W4S3Se4Te (Cm) was studied in r2SCAN+D3(BJ), where its formation energy equals -0.66 eV atom⁻¹.
Within DFT-PBEsol, CsPbBrCl₂ perovskite (P4/mmm) is found to have a formation energy of -1.49 eV atom⁻¹.
Within revTPSS, rhombohedral Nb₅CN₄ (R-3m) (P = 9 GPa) is found to have a N(E) within ~0.2 eV of EF of 0.404 states/eV per atom.
When KCl (Fm-3m) is measured, the band gap is 8.7 eV (single crystal, direct). Within PBE0@PBE, rock-salt KCl (Fm-3m) is found to have a calculated minimum direct band gap of 7.098 eV.
Within HSE06@PBE, HfSiC2 (P3m1) is found to have a calculated minimum direct band gap of 1.566 eV.
Within DFT-PBE, orthorhombic Mg₂HgZnO₄ (Imm2) is found to have a formation energy of -1.62 eV atom⁻¹.
Within revPBE, LaLuO3 (P3m1) is found to have an average volume per atom of 15.0 A^3/atom.
Within DFT-PBE, Mn2Rh2SbAs3 (Pm) is found to have a mean As-site bond distance (CN = 6) of 2.521 Å.
Within DFT-PBE, In2Ga5As7 (P1) (+2.4% biaxial strain in the (100) plane) (remark: doubtful: it relaxed to a cell whose proportions differ from the given one's by over 8%) is found to have an average volume per atom of 26.2 A^3/atom.
Within revTPSS, trigonal Al₄B₂N₃P₃ (P3m1) (remark: doubtful: it includes the strain energy of another functional's geometry) is found to have a formation energy of -0.41 eV atom⁻¹.
Within DFT-PBEsol, trigonal TiSi₂C₃ (P3m1) is found to have a conduction-band effective mass of 0.87 m0.
Within WC, NaLiBi2O6 (R3) (remark: doubtful) is found to have a directionally averaged hole effective mass (harmonic mean) of 4.934 m0.